Calculated properties

Pr7O8Te2 (space group P-4m2, tetragonal) by HSE06 (remark: 4f levels left out) → theoretical band gap 0.00 eV
Bi2MgO6 (space group Pnma, orthorhombic) by r2SCAN → net magnetic moment 0.00 μB per atom